Crystal	Space group	System	Method	Remark	E − E(P-3m1 order, 10% unlike pairs) [meV/atom]
trigonal LuHBrI	P-3m1, No. 164	P-3m1 order with 25% unlike pairs	DFT (LDA)	doubtful: it includes the strain energy of another functional's geometry	0.193